First-principles data

- aqueous wet-etch step in which two HF together break the Si-O bond of the SiO$_{2}$ model Si(OSiH$_{3}$)(OH)$_{2}$-OH, reactants plus 3 explicit H2O, preformed etchant complex conc. 1 M, associative mechanism, alt. to lowest path found: PBE0-D3(BJ)/SMD//B3LYP-D4 (remark: this method missed its lab check) largest free energy barrier at 25 °C measured from the reactants or any preceding minimum 67.2 kJ/mol